Calculations on a surface O atom (bonded to 2 Hf, and to Mo of the adsorbate; 0.3 Å below the adsorbate-free surface's top heavy atom) beside intact adsorbed MoF6 on bare (001) surface of monoclinic HfO2 (surface coverage 0.95 nm⁻²) with PBEsol ΔSCF on r²SCAN+rVV10 geometries (remark: its lab check passed, but had no case like this; the surface is metastable, as it has a lower form; partly dissociated, with a bond stretched by over 18%; at best metastable, as a reacted form is lower; a bond of the surface opens; less sure, as electrons probably drifted into a level that the hole pulls down) yield an O 1s BE (vs. E_vac of the adsorbate-free surface, one-point calibration to experiment) of 537.39 eV and an O 1s core-level shift with respect to the substrate line of 1.21 eV.

Calculations on a surface O atom (bonded to Si, and to Y of the adsorbate; accepting an H bond from O; 0.3 Å below the adsorbate-free surface's top heavy atom) beside the adsorbed product of the step O-H* + YCp3 → O-Y(C5H5)2* + CpH on α-cristobalite SiO2 (101) with silanol number α_OH = 4.9 nm⁻² (single silanols) (surface coverage 0.61 nm⁻²) with r²SCAN ΔSCF on r²SCAN+rVV10 geometries (remark: its lab check passed, but had no case like this; the product may have lower forms) yield an O 1s BE (vs. E_vac of the adsorbate-free surface, one-point calibration to experiment) of 535.82 eV, an O 1s core-level shift with respect to the substrate line of -2.15 eV, an O 1s initial-state shift vs. the substrate line of -1.43 eV and a relaxation contribution to the O 1s chemical shift with respect to the substrate peak of -0.72 eV.